DFT results

Task: estimate the PET-OMat-S (machine-learned potential) result for rhombohedral Pb5S4Se in R-3m, no. 166.
Answer: C44 40.14 GPa, ν_H 0.273, longitudinal sound speed in the polycrystalline material 3.316 km/s, transverse wave speed c_T in a polycrystalline solid 1.852 km/s and Debye temperature from elastic constants 203.1 K

Q: What does PET-OMAD-S (machine-learned potential) give for Li2AgCd in F-43m (remark: without LO-TO splitting)?
A: The top zone-centre optical mode is 348 cm^-1.

Task: estimate the DFT-r2SCAN result for In substituting for Pb (5-fold site) in Pb2SO5 in C2/m (12.5% In).
Answer: cell parameter a 13.73 Å, b lattice parameter 5.692 Å, cell parameter along the c axis 7.036 Å, doped-site bond distance d_avg, averaged over the 5 nearest neighbours 2.435 Å and atomic volume change ΔΩ/Ω_0 -0.863 %

Task: estimate the PBE+D3(BJ) result for Cd_In (next to 1 In and 3 S) in trigonal GaIn3Se2S2 in P3m1, no. 156 (sublattice concentration 1/12).
Answer: cell parameter a 3.908 Å, cell parameter along the c axis 15.87 Å, doped-site bond distance d_avg, averaged over the 4 nearest neighbours 2.598 Å and atomic volume change ΔΩ/Ω_0 -1.063 %